DFT results

PBEsol on HSE06 geometries gives the In–vacancy complex (In_Hf–V_O) in monoclinic HfO2 (charge state -2, total spin 1/2, O site with CN = 3 (avg. O–Hf 2.08 Å), point group ≈ C1) a total net spin on hafnium atoms of 0.60 electrons, a total net spin on indium atoms of 0.05 electrons and a total net spin on oxygen atoms of 0.35 electrons.